First-principles data

According to DFT-r2SCAN, gold(III) phosphate (AuPO₄) in C2/c has a formation energy of -1.44 eV per atom.
According to DFT-r2SCAN, Sn₃Ge₃SeSTe₄ in Cm (remark: doubtful: the cells may differ in a second way, such as a distortion that only some of them made, so their differences needn't come from the stated change) has a calculated band gap of 0.39 eV.
According to DFT-HSE06, YLuCo2 in Pm has a calculated band gap of 0.00 eV.
According to SCAN, Rh3Al in I4/mmm (on the lattice of Ag3Al) has a calculated band gap of 0.00 eV.